intermetallic WIrCoCu (F$\bar{4}$3m) | PBEsol | unit-cell parameter a: 5.931 Å | calculated density: 15.88 g/cm3 | mean NN distance: 2.568 Å | shortest Ir–neighbor distance in the first coordination shell: 2.568 Å | distance from iridium to the furthest atom in its first coordination sphere: 2.568 Å